Calculated properties

Crystal	Symmetry	Case	Functional	Remark	Result
4H-SiC	P63mc, hexagonal	As_Si–F_C complex	r2SCAN meta-GGA	-	binding energy (positive if they attract) (As_Si(+1) + F_C(+1) → As_Si–F_C(+2)) 1.04 eV; binding energy (positive if they attract) (As_Si(+1) + F_C(0) → As_Si–F_C(+1)) 1.94 eV; binding energy (positive if they attract) (As_Si(+1) + F_C(-1) → As_Si–F_C(0)) 2.43 eV
magnesium mercury cadmium sulfide (MgHg2CdS4)	I-42m, tetragonal	(102) facet, MgHg2CdS4-terminated, with MgHg2CdS4 beneath, from the bulk band edges	HSE06 hybrid DFT	-	ionization energy 6.48 eV
anatase TiO2	-	Mg_Ti–Mg_Ti complex	HSE06 hybrid DFT	the host may rearrange around Mg_Ti–Mg_Ti(0); the host may rearrange around Mg_Ti–Mg_Ti(-1)	transition level above valence band (0/-1) 0.95 eV; transition level below conduction band (0/-1) 2.70 eV
BeSiAsP	Cc, monoclinic	P_As center, at the allowed chemical potentials that minimize its formation energy	r²SCAN with HSE06 band edges	-	formation energy with Fermi level at valence band top (charge 0) -0.03 eV
CaAlSiO4F	C2/c	(110) surface, ending in Ca over O, from the bulk band edges	HSE06 hybrid DFT	-	ionization energy 5.35 eV
BiSb3Te6	R-3m	F on Te's site, site 18h at 0.16 0.84 0.12	r²SCAN+rVV10 with HSE06 band edges	further charges may be stable	zero phonon line (electron capture at charge 0) 0.29 eV; relaxation energy (electron capture at charge 0) 0.34 eV; mean phonon energy (electron capture at charge 0) 10 meV; lower bound on the Huang Rhys factor (electron capture at charge 0) 35.2; classical barrier to nonradiative capture (electron capture at charge 0) 0.00 eV
rubidium protactinium fluoride (Rb2PaF7)	C2/c, monoclinic	(10-1) facet, F-terminated, with Rb beneath	r2SCAN meta-GGA	-	surface energy 0.23 J/m²
BaZn2Si2O7	Cmcm	Ba vacancy	DD-RSH-CAM	-	transition level above valence band (0/-1) 2.48 eV; transition level below conduction band (0/-1) 5.17 eV; transition level above valence band (-1/-2) 2.96 eV; transition level below conduction band (-1/-2) 4.69 eV